Simulation summary

## InAl2P2Sb (Imm2)
r2SCAN results
calculated bandgap: 0.89 eV

## tetragonal Ca4InSb (#123)
r2SCAN results
electronic DOS in a window of about ±0.4 eV centered on the Fermi energy: 0.334 states/eV per atom

## (100) orthorhombic LuPd2Si surface (#62), film thickness 7.1 Å
r2SCAN results
surface energy γ: 1.85 J m-2

## orthorhombic IrCuZn6 (#25)
vdW-DF3-opt2 results
electronic DOS in a window of about ±0.4 eV centered on the Fermi energy: 0.297 states/eV per atom

## (11-20) rhombohedral NaCd4P3 surface (#166), film thickness 4.3 Å
r²SCAN+D3(BJ)+SOC results
remark: doubtful: it includes the strain energy of another functional's geometry
surface energy γ: 0.69 J m-2

## MgLa2PtO6 (P21/c), (010) surface, 8.5 Å film
EV93 results
electron affinity: 3.89 eV

## rhombohedral RuMn3S6 (#148), neutral Mn vacancy (V_{Mn}) (site 1 of 2), 30-atom host supercell
r2SCAN results
remark: not the ground state; doubtful
electronic DOS in a window of about ±0.4 eV centered on the Fermi energy: 0.403 states/eV per atom
electron spin polarization in an energy window around E_F: 77.77 %
total spin magnetic moment of the cell: 26 Bohr magnetons
maximum site-projected spin moment: 4.007 Bohr magnetons

## (100) double perovskite Sr2CuOsO6 surface, film thickness 8.0 Å
HSE06 results
electron affinity: 4.22 eV

## (11-20) rhombohedral ordered In0.5Ga0.5O surface (#166), film thickness 9.0 Å
LDA results
remark: doubtful: it includes the strain energy of another functional's geometry
surface energy γ: 1.42 J m-2

## cubic InNiBi (#216), Al at the Ni position (Al_{Ni}), 1-in-8 replacement
r2SCAN results
electronic DOS in a window of about ±0.4 eV centered on the Fermi energy: 0.437 states/eV per atom

## Sr3IrO6 (P21/c)
MS1 results
remark: not the ground state
maximum site-projected spin moment: 1.615 Bohr magnetons

## monoclinic CrWN2 (#8), Mn at the Cr position (Mn_{Cr}), 1-in-8 replacement
PBEsol results
ΔE_sub: 0.25 eV

## MnFe2Co (Pmm2), (110) surface, 5.7 Å film
HSE06 results
WF: 3.87 eV

## MgCdSe2 (P-4m2), P substituting for Se, 1 in 16
r2SCAN results
ΔE_sub: 2.85 eV

## L12 VPt3, Ta at the Pt position (Ta_{Pt}), 1-in-24 replacement
HSE06 results
electronic DOS in a window of about ±0.4 eV centered on the Fermi energy: 0.362 states/eV per atom
electron spin polarization in an energy window around E_F: 27.74 %
total spin magnetic moment of the cell: 14.5 Bohr magnetons
maximum site-projected spin moment: 1.930 Bohr magnetons

## orthorhombic LiH2SeI (#51)
HSE06 results
calculated largest E_g near the Fermi energy: 4.399 eV
calculated highest occupied to lowest unoccupied eigenvalue gap: 4.399 eV

## rhombohedral Si7CGe6 (#146), neutral F at an interstitial site (F_{i}), 28-atom host supercell, chemical potentials taken from the elemental phases
SCAN results
remark: doubtful: it includes the strain energy of another functional's geometry
ΔE_f: -1.71 eV

## La2Ni2Zn (Immm), (100) surface, 8.6 Å film
MS1 results
WF: 2.79 eV

## hexagonal Zr6FeGa2 (#189)
HISS results
electronic DOS in a window of about ±0.4 eV centered on the Fermi energy: 0.801 states/eV per atom

## (001) tetragonal LaIr4B4 surface (#86), film thickness 5.9 Å
HSE06 results
electronic DOS in a window of about ±0.2 eV centered on the Fermi energy: 0.333 states/eV per atom

## (100) orthorhombic Cd2HgS3 surface (#36), film thickness 6.2 Å
PBEsol+D3 results
valence band maximum below the vacuum level: 5.92 eV

## KB2SbO6 (R-3), neutral Li interstitial, 40-atom cell
HSE06 results
calculated largest E_g near the Fermi energy: 3.029 eV
calculated highest occupied to lowest unoccupied eigenvalue gap: 1.169 eV
total spin magnetic moment of the cell: 1 Bohr magnetons
maximum site-projected spin moment: 0.208 Bohr magnetons

## trigonal Zr2S3 (#163), neutral Zr vacancy (V_{Zr}) (site 3 of 3), 40-atom host supercell
PBEsol results
electronic DOS in a window of about ±0.4 eV centered on the Fermi energy: 0.393 states/eV per atom

## (10-11) trigonal RaAs2O6 surface (#162), film thickness 10.4 Å
r2SCAN results
electron affinity: 3.28 eV

## (010) monoclinic cobalt pyrovanadate surface (#12), film thickness 12.7 Å
PBEsol results
electronic DOS in a window of about ±0.2 eV centered on the Fermi energy: 0.662 states/eV per atom
electron spin polarization in an energy window around E_F: -99.92 %
maximum site-projected spin moment: 2.445 Bohr magnetons

## Zr2Ge (P-62m), (10-10) surface, 6.4 Å film
r2SCAN results
electronic DOS in a window of about ±0.2 eV centered on the Fermi energy: 1.414 states/eV per atom

## (010) orthorhombic RuNi5 surface (#59), film thickness 15.0 Å
r2SCAN results
electronic DOS in a window of about ±0.2 eV centered on the Fermi energy: 0.924 states/eV per atom
electron spin polarization in an energy window around E_F: -52.16 %
maximum site-projected spin moment: 1.554 Bohr magnetons

## tetragonal TiMnGa4 (#123), vanadium at the Ti position, 1-in-4 replacement
PBEsol results
electronic DOS in a window of about ±0.4 eV centered on the Fermi energy: 0.327 states/eV per atom
electron spin polarization in an energy window around E_F: 0.27 %
total spin magnetic moment of the cell: 0.165 Bohr magnetons
maximum site-projected spin moment: 0.169 Bohr magnetons

## monoclinic GeSi13 (#8)
GFN1-xTB (tight binding) results
Voigt–Reuss–Hill shear modulus: 45.87 GPa
Hill Young's modulus E_H: 116.3 GPa
ν_H: 0.268
theoretical Vickers hardness (H_v, empirical model): 6.926 GPa

## tetragonal ordered Ba0.5Ca0.5PbSn2O6 (#123)
SCAN results
remark: doubtful: it includes the strain energy of another functional's geometry
BaPbSn2O6–CaPbSn2O6 mixing energy (P4/mmm endmembers as reference): 3.761 meV/atom

## tetragonal ordered PtSe0.5S0.5 (#77)
PBEsol results
volume per atom: 18.2 Å^3/atom

## monoclinic Al2Ga4Te3S3 (#8)
LDA results
harmonic average of the effective mass of holes over crystal directions: 0.472 m0